Calculated properties

Within PBE, TeSe5 (P1) is found to have a lattice parameter a of 4.496 angstrom, a b lattice parameter of 6.824 angstrom and a unit-cell edge length c of 6.841 angstrom.
An arsenic dopant on a silicon site (As(Si)) (site 6 of 7) in Ge9Si7 (P3m1) (1/21 substitution) was studied in PBE, where its lattice parameter a equals 3.981 angstrom, its unit-cell edge length c equals 26.13 angstrom, its mean dopant–neighbour distance over the 4 closest atoms equals 2.506 angstrom and its atomic volume change ΔΩ/Ω_0 equals 0.645 %.